At the r²SCAN level, U2V2O11 (P21/c) shows an energy offset between the first and second valence bands of 0.00 eV.